First-principles data

Formula  Symmetry  Theory  Directionally averaged hole effective mass (harmonic mean) [m_e]
RbTlF4  P4/mbm  PBE  1.335